compound & system & method & remark & mean absolute ¹⁷O NQCC (C_Q) for the 5 sites with a first coordination shell of 2 In and 1 Zn [MHz] & mean absolute ¹⁷O NQCC (C_Q) for the 3 sites with a first coordination shell of 1 In and 1 Ga [MHz] & size of the quadrupole coupling C_Q of ¹⁷O (mean over the 4 sites where it's bonded to 1 In, 1 Ga and 1 Zn) [MHz] & mean absolute ¹⁷O NQCC (C_Q) for the 4 sites with a first coordination shell of 1 In and 2 Zn [MHz] \\
\hline
InGaZnO4 (amorphous, quench rate = 270 K/ps) & hydroxyl's O at interstitial H (charge -1; with two electrons trapped on metals) & HSE06 on r²SCAN geometries & such values missed their lab check; a learned potential made the glass; some sites may ionize in a larger cell; some sites aren't minima in HSE06; most sites include a lasting rearrangement of the glass; most sites are probably less stable than at charge +1 & 4.98 & 6.41 & 6.15 & 5.72 \\